DFT results

| Compound | Space group | Theory | Cohesive energy E_c [eV/atom] | experiment |
|---|---|---|---|---|
| copper (Cu) | Fm-3m, no. 225 | r²SCAN+rVV10 | 4.14 | cohesive energy 337.6 kJ/mol |
| metallic lead (Pb) | Fm-3m, no. 225 | rev-vdW-DF2 | 3.15 | cohesive energy 195 kJ/mol (298 K) |
| hafnium (Hf) | P63/mmc, no. 194 | PBEsol | 7.06 | Hf (α, A3, P63/mmc): cohesive energy 148 kcal/mol, or 6.418 eV per atom (heat of sublimation at 298 K) |
| elemental silver (Ag) | Fm-3m, no. 225 | PBEsol | 3.09 | cohesive energy 284 kJ/mol, or 2.94 eV per atom (heat of sublimation) |
| niobium metal (Nb) | Im-3m, no. 229 | rev-vdW-DF2 | 7.34 | cohesive energy 7.57 eV per atom (tabulated as surface binding energy, taken equal to cohesive energy) |
| magnesium metal (Mg) | P63/mmc, no. 194 | r²SCAN+rVV10 | 1.82 | Mg (hcp, P63/mmc): cohesive energy 1.52 eV per atom |